Q: What does DFT-r2SCAN give for LaLuO₃ (lanthanum lutetium oxide) (Pnma)?
A: The computed bandgap is 4.65 eV.
As measured, LaLuO3 (Pnma) has an optical gap of 5.6 eV (perovskite).

Task: estimate the HISS result for Nb₄B₂SnAs (P6̄m2).
Answer: computed bandgap 0.00 eV

Q: What does DFT-HSE06 give for Mo₂Cr₃Fe (R3̄m) (+1.5% uniaxial strain along [11-20])?
A: The computed bandgap is 0.00 eV.

Task: estimate the LAK result for MgHfPd2 (Fm-3m) (+2% biaxial strain in the (111) plane).
Answer: computed bandgap 0.00 eV

Task: estimate the DFT-HSE06 result for BaO₂ (barium peroxide) (Cmcm) (-1.2% uniaxial strain along [010]).
Answer: computed bandgap 4.22 eV

Task: estimate the DFT-r2SCAN result for ordered Cs₀.₅Rb₁.₅Te₀.₅Se₀.₅ (I2₁2₁2₁).
Answer: computed bandgap 2.12 eV

Task: estimate the mBEEF result for Ni₂In₃ (P3̄m1).
Answer: computed bandgap 0.00 eV

Task: estimate the DFT-HSE06 result for Ir₃PtGe₄ (P4/mmm).
Answer: computed bandgap 0.00 eV

Task: estimate the AM05 result for hexagonal zirconium monoxide (P6̄2m).
Answer: computed bandgap 0.00 eV

Q: What does DFT-HSE06 give for WN2 (P-6m2)?
A: The computed bandgap is 1.66 eV.

Task: estimate the DFT-PBEsol result for LiZrSe₂ (P3̄m1) (+1.5% uniaxial strain along [0001]).
Answer: computed bandgap 0.00 eV

Task: estimate the DFT-PBEsol result for LiSrAs (P6̄m2).
Answer: computed bandgap 0.60 eV